[r²SCAN+rVV10] AgAmFr2I6 [#225]: electronic density of states at the Fermi level N(EF) = 0.54 per eV per atom